With r2SCAN molecular dynamics, we obtain for the Sb PKA in Sb2Te3 (Bi2Te3-type, 6 Te nearest neighbours, 140 atoms, 0 K, lattice fixed at r2SCAN+rVV10, PKA launched about 3° off [000-1], 49° away from a bonded neighbour, passing 2.3 Å from the Sb atom lying 4.0 Å ahead, one run with an 5.76 eV PKA) a recoil atom displacement after 76.64 fs of 1.76 Å, a recoil atom displacement after 114.14 fs of 2.08 Å, a recoil atom displacement after 174.14 fs of 2.34 Å, a recoil atom displacement after 256.64 fs of 2.55 Å, a recoil atom displacement after 384.14 fs of 2.76 Å and a recoil atom displacement after 579.14 fs of 2.72 Å. Calculations on a tantalum substitutional on zirconium next to a chlorine substitutional on oxygen (TaZr–ClO) in baddeleyite (ZrO2) (charge -1, spin 1/2, on the O site with 3 Zr at a mean 2.09 Å, about C1 symmetry, nucleus: O with 2 Zr at 2.06 to 2.13 Å and 1 Ta at 2.09 Å, 2.09 Å from the atom with the most spin) with r2SCAN on HSE06 geometries (remark: this charge is never the stable one; in a test radical the isotropic part was over 25% off the all-electron value) yield an a_iso(¹⁷O) of -0.75 MHz and an anisotropic ¹⁷O hyperfine coupling constant b (A∥ = a + 2b) of -2.37 MHz.